| formula | case | method | remark | result |
|---|---|---|---|---|
| (101)-oriented SiO₂ in the alpha-cristobalite phase with 4.9 surface F atoms per nm² | etch step (*O)2SiF2 + HF(g) + HF(g) → (*O)SiF3 + *OH + HF(g) (HF breaking the Si-O back bond, with a second HF as the proton's relay; once the site has reacted with 1 HF), computational cell spanning 1.63 nm² in the surface plane | rev-vdW-DF2//r2SCAN+rVV10 | not checked against measurements | co-adsorption energy of the two reactant molecules (negative if bound) -0.59 eV; ΔE (separated reactants → separated products) -0.18 eV; ΔE_rxn (separated reactants → separated products, best site found) -0.46 eV; reaction energy from separated reactants to adsorbed products -0.42 eV |
| Σ33 [11-2](714) symmetric tilt boundary in RuAl (CsCl structure) | - | RPBE | not checked against measurements; the work of separation may be too high | work of separation (W_sep) 3.06 J m-2 |